Computed values

Compound  Space group  Case  Theory  Result
3R-ScCuO₂  -  Hf(Cu), 1 out of 7  r2SCAN+rVV10  substitution energy -0.20 eV
Zr₃Au₂In  P4/mmm  -  DFT (PBEsol)  bulk modulus 126 GPa
CBiO3  R-3m  sheet, 1 layer  HISS  calculated bandgap 3.69 eV
Li₂ZrCoCu₂Al₃  Amm2  -  DFT (PBEsol)  N(E) within ~0.4 eV of EF 0.554 states/eV per atom